DFT results

With PBEsol on r2SCAN geometries, we obtain for the γ-line for a rigid shift of 1/6[11-2] on the (111) plane of ZnTe (zinc telluride) (F-43m, no. 216) (twinning GSFE path, glide set, starting from a crystal with an intrinsic stacking fault on the adjacent plane) (remark: not checked against measurements) a unstable stacking fault energy (relaxed only along the normal, relative to the perfect crystal) of 671 mJ/m² and a fault energy after the whole slip (relaxed only along the normal, relative to the perfect crystal) of 22.9 mJ/m². Calculations on the γ-line for a rigid shift of 1/3[2-1-10] on the (0001) plane of CdSe (cadmium selenide) (P6_3mc, no. 186) (shuffle-type slip plane) with HSE06 on r2SCAN geometries (remark: not checked against measurements) yield a unstable stacking fault energy (also relaxed sideways) of 479 mJ/m². With HSE06 on r2SCAN geometries, we obtain for the γ-line for a rigid shift of 1/6[11-2] on the (111) plane of InP (indium phosphide) (F-43m, no. 216) (glide set, ε_zz = +3% with z normal to the slip plane, energies as enthalpies at the resulting constant σ_zz) (remark: not checked against measurements) a unstable stacking fault energy (relaxed only along the normal) of 1014 mJ/m² and a fault energy after the whole slip (relaxed only along the normal) of 18.1 mJ/m². With r²SCAN, we obtain for the γ-line for a rigid shift of 1/2[1-1-1] on the (110) plane of In (indium) (I4/mmm, no. 139) (remark: not checked against measurements) a unstable stacking fault energy (relaxed only along the normal) of 59.7 mJ/m², a fraction of the slip at the energy's maximum (relaxed only along the normal) of 0.44 and a greatest restoring stress (relaxed only along the normal) of 0.83 GPa.